An O atom (bonded to 2 Ga and 1 Zn; 2.62 Å from the defect) at an O vacancy holding one H (charge +1; as H on metal; the missing O was bonded to 2 Ga and 1 Zn; nearest metals Ga at 1.8 Å, Zn at 2.2 Å, Ga at 2.8 Å, Ga at 3.1 Å and Ga at 3.3 Å) in amorphous oxide of Ga and Zn in the atomic ratio 2:1 was studied in HSE06 on r2SCAN geometries (remark: such values missed their lab check; a learned potential made the glass), where its ¹⁷O C_Q equals 4.80 MHz.